First-principles data

* trigonal Li<sub>2</sub>SrSe<sub>2</sub> (space group P-3m1), (11-20) facet, 10.7 Å film: DFT-HSE06 calculated electronic band gap 3.54 eV
* LiBeAs (space group P63mc), (11-20) surface, 7.7 Å film: rev-vdW-DF2 valence band maximum below the vacuum level 4.18 eV
* monoclinic Pd<sub>6</sub>Au<sub>2</sub>Ag (space group C2/m), (001) facet, 7.9 Å film: DFT-HSE06 density of states within about 0.2 eV of the Fermi energy 0.632 states/eV per atom
* PuOCl (space group P4/nmm), (100) surface, 7.9 Å film: DFT-PBEsol mean nearest-neighbour distance 2.435 angstrom, film thickness measured between the outermost atomic centers 5.990 angstrom, minimum distance between any two atoms 2.161 angstrom
* rhombohedral Ti<sub>4</sub>VAl<sub>2</sub>C<sub>3</sub> (space group R3m), neutral titanium vacancy defect (site 3 of 4), 40-atom cell: DFT-r2SCAN density of states within about 0.4 eV of the Fermi energy 0.371 states/eV per atom
* tetragonal V<sub>5</sub>MoMn<sub>4</sub> (space group P4/mmm), (101) facet, 11.3 Å film: AM05 (remark: doubtful: it includes the strain energy of another functional's geometry) surface energy per unit area 3.78 J/m^2
* SiN2 (space group Pa-3): DFT (LDA) calculated largest E<sub>g</sub> near the Fermi energy 5.226 eV, calculated electronic gap between occupied and empty levels 5.226 eV
* trigonal Ta<sub>2</sub>WAlC<sub>2</sub> (space group P3m1): DFT-r2SCAN a-axis length 3.074 angstrom, cell parameter along the c axis 18.99 angstrom
* monoclinic PdAu<sub>2</sub>Sn<sub>6</sub> (space group C2/m), (100) facet, 15.1 Å film: DFT-PBEsol density of states within about 0.2 eV of the Fermi energy 0.509 states/eV per atom
* Sc<sub>2</sub>Ni<sub>2</sub>Zn, (010) thin film, about 8 Å thick (on the ordered crystal's own axes), with Co for the outermost Ni: DFT-r2SCAN density of states within about 0.2 eV of the Fermi energy 0.689 states/eV per atom
* rhombohedral Sc<sub>2</sub>SbSe (space group R-3m), scandium-site bismuth, 1 in 14: DFT-PBEsol density of states within about 0.4 eV of the Fermi energy 0.471 states/eV per atom
* hexagonal YHg<sub>3</sub> (space group P6<sub>3</sub>/mmc), mercury-site silver, 1 in 18: DFT-r2SCAN a-axis length 6.619 angstrom, cell parameter along the c axis 4.910 angstrom, mean dopant–neighbour distance over the 12 closest atoms 3.161 angstrom, ΔV/V (per-atom volumes) -0.791 %
* monoclinic TiAu<sub>9</sub> (space group C2/m), (010) facet, 4.0 Å film: DFT-HSE06 (remark: doubtful) density of states within about 0.2 eV of the Fermi energy 0.312 states/eV per atom
* trigonal Sc<sub>3</sub>NiGa<sub>3</sub>Ge<sub>2</sub> (space group P31m): DFT-r2SCAN density of states within about 0.4 eV of the Fermi energy 0.460 states/eV per atom
* tetragonal Ca<sub>2</sub>Rh<sub>3</sub>CuSb<sub>4</sub> (space group P-4m2), neutral hydrogen interstitial, 30-atom cell: DFT-PBEsol density of states within about 0.4 eV of the Fermi energy 0.518 states/eV per atom
* tetragonal Ir<sub>2</sub>AuZn<sub>3</sub> (space group P4/mmm), zinc-site indium (next to 4 Au, 4 Ir and 6 Zn), 1 in 12: DFT-r2SCAN density of states within about 0.4 eV of the Fermi energy 0.260 states/eV per atom
* Cd2HgS2Te (space group I-4m2), (100) surface, 8.6 Å film: DFT (LDA) valence band maximum below the vacuum level 5.56 eV
* Sr2MgZn (space group P4/mmm), (110) surface, 11.0 Å film: DFT-HSE06 (remark: doubtful: it includes the strain energy of another functional's geometry) surface energy per unit area 0.50 J/m^2
* tetragonal CdHg<sub>2</sub>Zn<sub>2</sub>Se<sub>5</sub> (space group I-4m2): PET-OMat-S (machine-learned potential) lowest optical phonon frequency at Γ (imaginary shown as negative) 23.54 cm^-1
* tetragonal In<sub>4</sub>Sn (space group P4/nbm), (101) facet, 9.2 Å film: DFT-r2SCAN mean nearest-neighbour distance 2.989 angstrom, film thickness measured between the outermost atomic centers 7.997 angstrom, minimum distance between any two atoms 2.944 angstrom
* Sr<sub>2</sub>BiF<sub>2</sub>, (101) thin film, about 8 Å thick (on the ordered crystal's own axes), with N for the outermost F: DFT-HSE06 E<sub>vac</sub> − E<sub>F</sub> 3.85 eV
* triclinic Ge<sub>7</sub>S<sub>3</sub>SeTe<sub>3</sub> (space group P1), germanium-site copper (next to 1 S and 2 Se), 1 in 14: DFT (LDA) (remark: doubtful: it includes the strain energy of another functional's geometry) ΔE<sub>sub</sub> 0.38 eV
* Re3Ru (space group Imm2), (100) surface, 8.2 Å film: DFT-PBEsol E<sub>vac</sub> − E<sub>F</sub> 4.58 eV
* GeSi15 (space group R3), Sb substituting for Si (site 5 of 7), 1 in 30: r2SCAN+SOC density of states within about 0.4 eV of the Fermi energy 0.179 states/eV per atom